[r2SCAN+rVV10] (PHF2)(HPOF2) in #2: density = 2.10 g/cm3, energy above the convex hull of competing phases = 122 meV per atom, E_coh per atom = 3.81 eV per atom
[r²SCAN] Y6NiAl2 in #8: density = 4.48 g/cm3, energy above the convex hull of competing phases = 39 meV per atom, E_coh per atom = 4.35 eV per atom, Fermi-level density of states = 0.92 per eV per atom
[GGA-PBE] titanium monosulfide in #166: density = 4.35 g/cm3, energy above the convex hull of competing phases = 137 meV per atom, E_coh per atom = 5.52 eV per atom, Fermi-level density of states = 0.86 per eV per atom; vs expt.: TiS (hexagonal, P63/mmc): density = 4.46 g/cm³ (theoretical density)
[r²SCAN] CsLu3O5 in #47: density = 8.11 g/cm3, energy above the convex hull of competing phases = 69 meV per atom, E_coh per atom = 6.45 eV per atom
[r²SCAN] NbFeCo2 in #225: density = 8.46 g/cm3, energy above the convex hull of competing phases = 56 meV per atom, E_coh per atom = 5.25 eV per atom, Fermi-level density of states = 0.46 per eV per atom
[r²SCAN] TiNb2C3 in P-3m1: density = 6.85 g/cm3, energy above the convex hull of competing phases = 10 meV per atom, E_coh per atom = 7.50 eV per atom, Fermi-level density of states = 0.31 per eV per atom
[GGA-PBE] CeTi3N5 in #63: density = 5.97 g/cm3, energy above the convex hull of competing phases = -11 meV per atom, E_coh per atom = 6.68 eV per atom, Fermi-level density of states = 0.37 per eV per atom
[r²SCAN] sodium metavanadate in #11, no spin: density = 2.81 g/cm3, E_coh per atom = 5.34 eV per atom; vs expt.: NaVO3 (β, metamunirite, Pnma): density = 2.92 g/cm³ (calculated from unit cell, X-ray)
[r²SCAN] Fe3PtH in #221: density = 11.26 g/cm3, energy above the convex hull of competing phases = 64 meV per atom, E_coh per atom = 4.50 eV per atom, Fermi-level density of states = 0.75 per eV per atom
[r2SCAN+U] CuMnMoO5 in #15: density = 4.67 g/cm3
[GGA-PBE] dysprosium(III) selenide in #62: density = 7.57 g/cm3, energy above the convex hull of competing phases = 25 meV per atom
[r2SCAN+rVV10] YAgSe2 in #19: density = 6.02 g/cm3, energy above the convex hull of competing phases = 13 meV per atom, E_coh per atom = 4.65 eV per atom; vs expt.: density = 5.79 g/cm³ (orthorhombic, AgErSe2 type, X-ray density)
[r²SCAN] BiNiSe in #198: density = 9.57 g/cm3, energy above the convex hull of competing phases = 14 meV per atom, E_coh per atom = 3.40 eV per atom, Fermi-level density of states = 0.46 per eV per atom
[r²SCAN] FeCo2Be in #123: density = 7.46 g/cm3, energy above the convex hull of competing phases = 44 meV per atom, E_coh per atom = 4.63 eV per atom, Fermi-level density of states = 0.39 per eV per atom
[r²SCAN] EuYF5 in #125: density = 6.10 g/cm3, energy above the convex hull of competing phases = 12 meV per atom, E_coh per atom = 5.84 eV per atom
[r²SCAN] GdPd6Tl in #225: density = 12.25 g/cm3, energy above the convex hull of competing phases = 19 meV per atom, E_coh per atom = 4.37 eV per atom, Fermi-level density of states = 0.37 per eV per atom
[GGA-PBE] CrPdAs in #189: density = 8.22 g/cm3, energy above the convex hull of competing phases = 63 meV per atom, E_coh per atom = 3.79 eV per atom, Fermi-level density of states = 0.21 per eV per atom
[r2SCAN+U+rVV10] RbTiCl4 in #36: density = 2.85 g/cm3, energy above the convex hull of competing phases = 61 meV per atom
[r²SCAN] TcAl2 in I4/mmm: density = 5.87 g/cm3, energy above the convex hull of competing phases = 68 meV per atom, E_coh per atom = 4.93 eV per atom, Fermi-level density of states = 0.66 per eV per atom
[r2SCAN+rVV10] RbAgSe in P63/mmc: density = 5.23 g/cm3, energy above the convex hull of competing phases = -21 meV per atom, E_coh per atom = 3.03 eV per atom
[r²SCAN] BaIr2As2 in #139: density = 10.37 g/cm3, E_coh per atom = 5.16 eV per atom, Fermi-level density of states = 0.537 per eV per atom
[r2SCAN+rVV10] Sr2AuBi in Fm-3m, no spin: density = 7.80 g/cm3, E_coh per atom = 3.53 eV per atom
[GGA-PBE] TbMg7 in #166: density = 2.87 g/cm3, energy above the convex hull of competing phases = 16 meV per atom, Fermi-level density of states = 0.45 per eV per atom
[r²SCAN] Sr2Mn2ZnAs2O2 in I4/mmm: density = 5.55 g/cm3, energy above the convex hull of competing phases = 37 meV per atom, E_coh per atom = 4.13 eV per atom